Calculated properties

| Compound | Symmetry | System | Theory | Remark | Result |
|---|---|---|---|---|---|
| V3Ge0.25Ga0.75 | Pm-3n | random alloy | r2SCAN | - | formation energy -0.28 eV/atom |
| CsSbF4 (cesium tetrafluoroantimonate(III)) | Pbam | interstitial H | r2SCAN with HSE06 band edges | - | transition level above valence band (+1/-1) 3.27 eV; transition level below conduction band (+1/-1) 2.58 eV |
| BeLiN | P21/c | Gd-for-Li substitution | HSE06 | further charges may be stable; 4f levels left out | transition level above valence band (+2/+1) 2.78 eV; transition level below conduction band (+2/+1) 1.12 eV; transition level above valence band (+1/0) 3.19 eV; transition level below conduction band (+1/0) 0.71 eV |
| NaTb(SO4)2·H2O | P3121 | (10-10) surface, ending in half a plane of H over half a plane of H, O (out of OH) and O, from the bulk band edges | HSE06 | 4f levels left out | ionization energy 8.14 eV |
| CuPtSr2P2 | P-6m2 | (10-11) face, terminated by a half layer of Sr, with Cu beneath | r2SCAN | - | work function 2.46 eV |
| bixbyite In2O3 | Ia-3 | Mo on In's site, site 24d at 0.28 0 0.25 | r2SCAN with HSE06 band edges | further charges may be stable | zero phonon line (hole capture at charge +2) 1.76 eV; relaxation energy (hole capture at charge +2) 0.77 eV; mean phonon energy (hole capture at charge +2) 72 meV; lower bound on the Huang Rhys factor (hole capture at charge +2) 10.7; classical barrier to nonradiative capture (hole capture at charge +2) 0.32 eV; emission peak if radiative (hole capture at charge +2) 0.99 eV |
| Hg2Mg | I4/mmm | (101) face, Hg-terminated, with Mg beneath | r2SCAN | - | surface energy 0.60 J/m2 |
| CrO (chromium(II) oxide) | Cccm | (110) face, terminated by a half layer of Cr, with CrO2 beneath | r2SCAN+U | - | moment within spheres of topmost atoms (Cr) 2.92 μB |
| Y2S3 (yttrium sulfide) | Pnma | Y self-interstitial | HSE06 | further charges may be stable | transition level above valence band (+3/+2) 1.25 eV; transition level below conduction band (+3/+2) 0.20 eV; transition level above valence band (+2/+1) 1.37 eV; transition level below conduction band (+2/+1) 0.09 eV; transition level above valence band (+1/0) 1.43 eV; transition level below conduction band (+1/0) 0.02 eV |
| TcNaCl4 | P-1 | - | r2SCAN+rVV10 | - | net magnetic moment 0.00 μB/atom |
| MoCoBa2O6 | Fm-3m | (110) face, terminated by 2 O, with Ba2CoMoO2 beneath, from the bulk band edges | HSE06 | - | ionization energy 6.22 eV |
| Al2KBr7 | P21/c | (010) face, terminated by 2 Br, with KBr2 beneath, from the bulk band edges | r2SCAN+rVV10 | - | ionization energy 7.34 eV |